Simulation summary

With rev-vdW-DF2, we obtain for MnPdSeS3 (space group Cm) (on the lattice of MnNiSeS3) a mean nearest-neighbor separation of 2.325 Å and a mean bond length between the Pd site and its 6 nearest neighbours of 2.404 Å.
Calculations on FeCo3Pd (space group P-1) (P-1 order with 75% unlike pairs) with HSE12 yield an average DOS within approximately ±0.4 eV of the Fermi level of 0.255 states/eV per atom, a spin polarisation of the electronic states near the Fermi level of -25.50 % and a largest atomic spin magnetic moment of 3.337 μB.